a mean-field microkinetic model on r2SCAN+rVV10//rev-vdW-DF2 (worse than guessing on published processes) predicts that thermal ALD of CuAl on Al/Cu-terminated η2-CuAl(001) (axes b < c < a) from Cu(hfac)2, then AlH3(N(CH3)3) (doses: 10 Pa for 2 s then 100 Pa for 10 s, with 5 s purges, hfac: hexafluoroacetylacetonate) (remark: this model missed its lab check; the precursor already loosens a ligand as it lands; the model has no sink for the precursor's carbon, so any that stays limits growth; some by-products' volatility is assumed; saturation is unsure, as dense layers rebuild the surface; no growth of CuAl, with solid Al2O3 favoured; that may be false, as this functional puts deposition too far uphill; the co-reactant alone keeps depositing its own metal) has a net per-cycle Al growth at 100 °C of 0.46 atoms/nm² and a net per-cycle Cu growth at 100 °C of 0.00 atoms/nm². a mean-field microkinetic model on optB88-vdW//rev-vdW-DF2 (worse than guessing on published processes) gives the thermal ALD cycle for Al₃Ti on the Al-terminated (110) face of Al₃Ti with TiF₄ in the first half-cycle and AlH₃(N(CH₃)₃) in the second (doses: 10 Pa for 2 s then 100 Pa for 10 s, with 5 s purges) (remark: this model missed its lab check; some by-products' volatility is assumed; saturation is unsure, as dense layers rebuild the surface; the cycles deposit an excess of the co-reactant's metal, off the film's composition, with solid AlN favoured; the amount may depend on the film's assumed reach; the co-reactant alone keeps depositing its own metal; not yet steady; the outcome rests on a by-product's vapour pressure, which is very unsure) a net per-cycle Al growth at 400 °C of 420 atoms/nm². a mean-field microkinetic model on optB88-vdW//rev-vdW-DF2 (worse than guessing on published processes) predicts that the thermal RhAl ALD sequence [RhCl(CO)₂]2/purge/AlI₃/purge/H₂/purge on Al/Rh-terminated RhAl(110) (doses: 10 Pa for 2 s then 100 Pa for 10 s then 100 Pa for 10 s, with 5 s purges) (remark: this model missed its lab check; growth from the precursor alone may be false; the model has no sink for the precursor's carbon, so any that stays limits growth; unlimited, CVD-like growth from an endless supply of gas; the amount may depend on the film's assumed reach) has a net per-cycle Al growth at 400 °C of 100 atoms/nm² and a net per-cycle Rh growth at 400 °C of 100 atoms/nm². a mean-field microkinetic model on rev-vdW-DF2 (worse than guessing on published processes) gives thermal ALD of NiAl on Al-terminated NiAl(100) from Ni(iPr-dad)2, then Al(CH3)3, then H2 (doses: 10 Pa for 2 s then 100 Pa for 10 s then 100 Pa for 10 s, with 5 s purges, iPr-dad: 1,4-diisopropyl-1,4-diazabutadiene) (remark: this model missed its lab check; the model has no sink for the precursor's carbon, so any that stays limits growth; no growth of NiAl, with solid C favoured; that may be false, as this functional puts deposition too far uphill) a net per-cycle Al growth at 100 °C of 0.00 atoms/nm², a net per-cycle Ni growth at 100 °C of 0.00 atoms/nm², a net per-cycle Al growth at 200 °C of 0.0074 atoms/nm², a net per-cycle Ni growth at 200 °C of 0.0071 atoms/nm², a net per-cycle Al growth at 300 °C of 0.00 atoms/nm² and a net per-cycle Ni growth at 300 °C of 0.00 atoms/nm². a mean-field microkinetic model on r2SCAN+rVV10//rev-vdW-DF2 (worse than guessing on published processes) predicts that thermal ALD growth of RuAl on the aluminum-terminated (100) surface of RuAl by alternating exposures to RuO₄ (first) and Al(CH₃CH(CH₂)CH₃)3 (second) (doses: 10 Pa for 2 s then 100 Pa for 10 s, with 5 s purges) (remark: this model missed its lab check; saturation is unsure, as dense layers rebuild the surface; the cycles deposit an excess of the co-reactant's metal, off the film's composition, with solid Al2O3 favoured; the co-reactant alone keeps depositing its own metal) has a net per-cycle Al growth at 200 °C of 400 atoms/nm². a mean-field microkinetic model on r2SCAN+rVV10//rev-vdW-DF2 (worse than guessing on published processes) predicts that thermal ALD of CuAl2 on Al/Cu-terminated θ-CuAl2(101) from Cu(dmap)2, then Al(CH3)3, then H2 (doses: 10 Pa for 2 s then 100 Pa for 10 s then 100 Pa for 10 s, with 5 s purges, dmap: 1-dimethylamino-2-propoxide) (remark: this model missed its lab check; the precursor already loosens a ligand as it lands; the model has no sink for the precursor's carbon, so any that stays limits growth; saturation is unsure, as dense layers rebuild the surface; no growth of CuAl2, with solid Al2O3 favoured; that may be false, as this functional puts deposition too far uphill; the co-reactant alone keeps depositing its own metal; not yet steady; a gap in growth may be false, as a full layer can jam in the model) has a net per-cycle Al growth at 400 °C of 0.00 atoms/nm² and a net per-cycle Cu growth at 400 °C of 0.014 atoms/nm². a mean-field microkinetic model on r2SCAN+rVV10//rev-vdW-DF2 (worse than guessing on published processes) gives thermal ALD, film: Ni₂Al₃, starting surface: Ni₂Al₃(10-11), Al-terminated, pulse sequence: Ni(CH₂CHCH₂)₂, Al(CH₃)₂Cl, H₂ (doses: 10 Pa for 2 s then 100 Pa for 10 s then 100 Pa for 10 s, with 5 s purges) (remark: this model missed its lab check; growth from the precursor alone may be false; the precursor already loosens a ligand as it lands; the model has no sink for the precursor's carbon, so any that stays limits growth; the cycles deposit an excess of the co-reactant's metal, off the film's composition, with solid C favoured; the co-reactant alone keeps depositing its own metal) a net per-cycle Al growth at 400 °C of 150 atoms/nm² and a net per-cycle Ni growth at 400 °C of 3.1 atoms/nm². a mean-field microkinetic model on r2SCAN+rVV10//rev-vdW-DF2 (worse than guessing on published processes) gives thermal ALD of TiAl on Al-terminated γ-TiAl(110) from Ti(N(CH3)2)2Cl2, then Al(C2H5)3 (doses: 10 Pa for 2 s then 100 Pa for 10 s, with 5 s purges) (remark: this model missed its lab check; growth from the precursor alone may be false; the model has no sink for the precursor's carbon, so any that stays limits growth; saturation is unsure, as dense layers rebuild the surface; the slab's lower magnetic state isn't used; no growth of TiAl, with solid AlN favoured; that may be false, as this functional puts deposition too far uphill; the co-reactant alone keeps depositing its own metal) a net per-cycle Al growth at 400 °C of 0.20 atoms/nm² and a net per-cycle Ti growth at 400 °C of 0.00 atoms/nm².